Computed values

Formula  Symmetry  Theory  Remark  Result
Y5LiS8  I-4  DFT-PBEsol  -  elastic constant C33 160.2 GPa; elastic constant C44 39.41 GPa; highest zone-center phonon frequency of the computed cell 315.5 cm⁻¹; Poisson's ratio νH in the Hill approximation 0.264; longitudinal sound velocity vl (polycrystalline) 5.689 km s⁻¹; vt (polycrystal) 3.223 km s⁻¹
PtPdSe4  P21/c  hybrid DFT (HSE06)  -  calculated minimum vertical band gap 1.515 eV
TiY3N4  Pm  DFT (r2SCAN)  doubtful: the result may have an error that comes from the set-up or the analysis  average Y-site bond length (first coordination sphere) 2.302 Å
Zr2Pt2S2Te3Se3  Cm  HSE06+D3(BJ)  doubtful: it includes the strain energy of another functional's geometry  ΔHf -0.8 eV per atom
Na2PbHgCl6  R3  DFT (LDA)  doubtful: it includes the strain energy of another functional's geometry  ΔHf -1.4 eV per atom
Ti4PdHg  P4/mmm  WC  -  electronic DOS in a window of about ±0.2 eV centered on the Fermi energy 0.813 states/eV per atom
Nb3S3SeTe2  Cm  r²SCAN+D3(BJ)  -  ΔHf -1.0 eV per atom
InGa3Sb4Se4  Cm  HSE06+D3(BJ)  -  CBM effective mass 0.55 mₑ